An O atom (in C5H7O2; bonded to C, and to Al of the surface; accepting an H bond from O; O-C 1.28 Å, O-surface Al 1.99 Å) of reacted acetylacetone (enol) (split into C5H7O2 (on Al) and H (on O)) on hydroxylated α-Al2O3(1-102), with 4.1 terminal OH and 4.1 bridging OH per nm² (coverage 0.82 per nm²) was studied in r2SCAN ΔSCF on r2SCAN+rVV10 geometries (remark: not checked against measurements; other products may be lower), where its O 1s XPS chemical shift from O bound to C in gas-phase acetylacetone (Hacac) equals 0.09 eV, its initial-state part of the O 1s shift (relative to O bonded to C in gaseous Hacac) equals 1.23 eV and its O 1s final-state (relaxation) shift relative to O bonded to C in gas-phase acacH equals -1.14 eV.

Within PBEsol ΔSCF on r2SCAN+rVV10 geometries, an O atom (bonded to H and C; donating an H bond to O) of intact adsorbed acetic acid on clean β-Ga2O3(010) slab (at a coverage of 0.73/nm²) (remark: not checked against measurements; the surface is metastable, as it has a lower form; at best metastable, as a reacted form is lower; a bond of the surface opens) is found to have an O 1s binding energy shift relative to O bonded to H and C in gas-phase AcOH of -2.61 eV.

An O atom (bonded to 1 P at 1.64 Å and 1 Si at 1.64 Å with an angle of 152°; bonded to the added P; 0.7 Å into the Si from the interface) at a Si dangling bond (backed by two Si and one O) with P in place of the Si (charge 0; 1.1 Å into the Si from the interface) in a stack of SiO2/Si(001) was studied in r2SCAN ΔSCF on HSE06 geometries (remark: atoms' shifts narrowly missed their lab check; one small model of the interface; includes this model's interface dipole), where its ΔEB(O 1s) referenced to the average line position inside the a-SiO2 layer without the defect equals -1.26 eV.

Within HSE06 ΔSCF on r2SCAN geometries, an O atom (neighbours Zn at 1.90 Å (which has 4 O), Zn at 1.97 Å (4 O), Zn at 2.00 Å (4 O), Zn at 2.09 Å (5 O); 3.06 Å from the defect) at an O vacancy with one H 4.0 Å away (charge -1; as H on metal; the missing O was bonded to 2 Ga and 2 Zn; the metals nearest to the vacant site are Ga at 1.3 Å, Zn at 1.8 Å, Zn at 2.0 Å, Zn at 3.1 Å and Ga at 3.6 Å) in amorphous In-Ga-Zn-O (In:Ga:Zn = 1:3:6) (remark: not checked against measurements; a learned potential made the glass; metals trap two of the electrons, and in HSE06 such forms are almost never as stable as charge +1; includes a lasting rearrangement of the glass; without the cell's charged background, about 0.2 eV higher per unit of positive charge) is found to have a ΔEB(O 1s) with respect to the pristine-film O average of -0.22 eV.

Within LAK ΔSCF on r2SCAN geometries, an O atom (neighbours Zn at 1.94 Å (which has 4 O), In at 2.14 Å (5 O), In at 2.19 Å (6 O), Zn at 2.50 Å (4 O); 2.73 Å from the defect) at interstitial H (charge -1; as H on metal; nearest metals Zn at 1.6 Å, Zn at 1.7 Å, Zn at 3.2 Å, Zn at 3.2 Å and Zn at 3.2 Å) in amorphous In-Zn mixed oxide with a molar In-to-Zn ratio of 1:2 (remark: not checked against measurements; a learned potential made the glass; usually not the lowest form at this charge; without the cell's charged background, about 0.2 eV higher per unit of positive charge) is found to have a ΔEB(O 1s) with respect to the pristine-film O average of -0.43 eV.

Within PBEsol ΔSCF on r2SCAN geometries, a Ge substitutional on Si complexed with an O substitutional on C in 4H-SiC (4H polytype, charge +2, on the C site with 4 Si at 1.88 to 1.90 Å and the Si site with 4 C at 1.89 to 1.90 Å, atom: O with 3 Si at 1.94 Å and 1 Ge at 2.24 Å, part of the defect) (remark: such values missed their lab check) is found to have an O 1s XPS chemical shift vs. O on the C site (q = +2) of -0.14 eV.

An O atom (neighbours In at 2.08 Å (which has 4 O), In at 2.10 Å (6 O), In at 2.15 Å (5 O); 2.6 Å from the defect) at an O vacancy holding two H (charge 0; as two H on metals; the missing O was bonded to 2 In and 2 Ga; nearest metals Ga at 2.2 Å, In at 2.3 Å, In at 2.4 Å, Ga at 2.5 Å and In at 3.4 Å) in amorphous In-Ga-Zn-O (In:Ga:Zn = 2:3:1) was studied in r2SCAN ΔSCF (remark: not checked against measurements; a learned potential made the glass), where its ΔEB(O 1s) with respect to the pristine-film O average equals -1.12 eV.

Within r2SCAN ΔSCF on HSE06 geometries, an O atom (bonded to 1 Al at 1.76 Å and 2 In at 2.06 to 2.09 Å; 2.9 Å from the defect's centre; 2.2 Å into the amorphous In3GaZn2O8 from the interface) at an O vacancy with added S (charge 0; 0.4 Å into the amorphous Al2O3 from the interface) in a stack of bilayer of a-Al2O3 on top of a-In3GaZn2O8 (remark: atoms' shifts narrowly missed their lab check; one small model of the interface; includes a wider rearrangement of the stack) is found to have a change in the same atom's O 1s binding energy on introducing the defect of 0.47 eV.

An O atom (neighbours Ga at 1.89 Å (which has 4 O), In at 2.25 Å (6 O), In at 2.26 Å (6 O), In at 2.36 Å (6 O)) in amorphous In-Ga mixed oxide with a molar In-to-Ga ratio of 2:1 (sample 8, generated by quenching, no defect introduced) was studied in LAK ΔSCF on r2SCAN geometries (remark: not checked against measurements; a learned potential made the glass), where its ΔEB(O 1s) with respect to the pristine-film O average equals 0.03 eV.

Within RPBE ΔSCF on r2SCAN+rVV10 geometries, an O atom (in C3H7O; bonded to C, and to 3 Ta of the surface) of reacted iPrOH (split into C3H7O (on Ta) and H (on Ta)) on bare θ-TaN(0001), ending in Ta (coverage 1.12 per nm²) (remark: not checked against measurements; the surface is metastable, as it has a lower form; other products may be lower) is found to have a core-level O 1s binding-energy shift (relative to O bonded to H and C in gaseous iPrOH, after adding the adsorbate-free surface's work function) of -1.01 eV.

Within HSE06 ΔSCF on r2SCAN geometries, an O atom (neighbours Zn at 2.02 Å (which has 4 O), In at 2.05 Å (5 O), In at 2.12 Å (6 O)) in amorphous In-Ga-Zn-O (In:Ga:Zn = 10:1:1) (sample 6, generated by quenching, no defect introduced) (remark: not checked against measurements; a learned potential made the glass) is found to have a ΔEB(O 1s) with respect to the pristine-film O average of -0.08 eV.

An O atom (bonded to 3 Al at 1.78 to 1.90 Å; 2.3 Å from the defect's centre; 3.3 Å into the amorphous Al2O3 from the interface at the N face (000-1) of Al0.25Ga0.75N) at an O vacancy (charge 0; 1.7 Å into the amorphous Al2O3 from the interface at the N face (000-1) of Al0.25Ga0.75N) in a stack of Al2O3/Al0.25Ga0.75N(0001) was studied in HSE06 ΔSCF (remark: atoms' shifts narrowly missed their lab check; one small model of the interface; the glass has partly ordered; atoms move off their sites; a bond of the stack has broken), where its change in the same atom's O 1s binding energy on introducing the defect equals 0.55 eV.

An O atom (neighbours In at 2.07 Å (which has 4 O), In at 2.08 Å (5 O), In at 2.14 Å (6 O), In at 2.43 Å (6 O); 2.52 Å from the defect) at an O vacancy holding two H (charge 0; as two H on metals; the missing O was bonded to 2 In and 2 Zn; nearest metals Zn at 2.0 Å, In at 2.1 Å, Zn at 2.5 Å, In at 2.7 Å and In at 3.4 Å) in amorphous In-Zn oxide (In:Zn = 1:1) was studied in HSE06 ΔSCF on r2SCAN geometries (remark: not checked against measurements; a learned potential made the glass; the structure isn't a minimum in HSE06), where its ΔEB(O 1s) with respect to the pristine-film O average equals -0.18 eV.

Within LAK ΔSCF on r2SCAN geometries, an O atom (neighbours Ga at 1.83 Å (which has 4 O), Zn at 1.92 Å (4 O), In at 2.09 Å (6 O)) in amorphous In-Ga-Zn-O (In:Ga:Zn = 1:1:4) (sample 6, generated by quenching, no defect introduced) (remark: not checked against measurements; a learned potential made the glass) is found to have a ΔEB(O 1s) with respect to the pristine-film O average of 0.42 eV.

Within HSE06 ΔSCF on r2SCAN geometries, an O atom (of a hydroxyl; neighbours In at 2.14 Å (which has 5 O), In at 2.24 Å (6 O); H at 0.992 Å; 0.99 Å from the defect) at two interstitial H from a split H2 (charge 0; as one H on metal and a hydroxyl; the metals nearest to either H are Zn at 1.6 Å, Zn at 1.7 Å, In at 2.6 Å, Zn at 2.6 Å and In at 2.6 Å) in amorphous In-Zn mixed oxide with a molar In-to-Zn ratio of 2:1 (remark: a learned potential made the glass) is found to have a ΔEB(O 1s) with respect to the pristine-film O average of 1.19 eV.

Within HSE06 ΔSCF, an O atom (bonded to 1 P at 1.63 Å and 1 Si at 1.65 Å with an angle of 153°; bonded to the added P; at the Si/SiO2 interface at the channel's lower face) at a Si dangling bond (backed by two Si and one O) with P in place of the Si (charge 0; 0.4 Å into the Si from the Si/SiO2 interface at the channel's lower face) in a stack of HfO2/SiO2 on Si(001) (remark: atoms' shifts narrowly missed their lab check; one small model of the interface) is found to have an O 1s core-electron binding energy (CEBE) minus its mean inside the amorphous SiO2 on the channel's top face without the defect of -1.02 eV.

An O atom (bonded to 3 Al at 1.71 to 1.95 Å; 2.1 Å from the defect's centre; 0.9 Å into the amorphous Al2O3 from the interface) at an O vacancy (charge +2; 1.9 Å into the amorphous Al2O3 from the interface) in a stack of amorphous Al2O3 on β-Ga2O3(-201) was studied in r2SCAN ΔSCF on HSE06 geometries (remark: atoms' shifts narrowly missed their lab check; one small model of the interface; the glass has partly ordered; includes this model's interface dipole), where its O 1s core-level shift relative to the mean line in defect-free β-Ga2O3 equals 0.86 eV.

Within r2SCAN ΔSCF, an O atom (neighbours Zn at 1.88 Å (which has 4 O), Zn at 1.93 Å (4 O), Zn at 2.11 Å (4 O), In at 2.13 Å (3 O); 2.5 Å from the defect) at an O vacancy (charge 0; the missing O was bonded to 2 In and 2 Zn; nearest metals In at 1.9 Å, In at 1.9 Å, Zn at 2.2 Å, Zn at 2.3 Å and Ga at 3.4 Å) in amorphous InGaZnO4 (cooled at 3 K/ps) (remark: not checked against measurements; a learned potential made the glass) is found to have a ΔEB(O 1s) with respect to the pristine-film O average of 0.08 eV.